Compound, Theory, Remark, Al-C distance in the transition state (breaking bond) [Å], Magnitude of the transition state's imaginary frequency (rigid slab) [cm-1], Net Bader charge on the adsorbate in the transition state [e], Zero-point correction to the forward barrier [eV]
elementary step Al(CH3)Cl* + * → AlCl* + CH3* on Rh(100), rev-vdW-DF2, the saddle is mainly another motion than the bond's breaking, 2.33, 47, 0.91, -0.01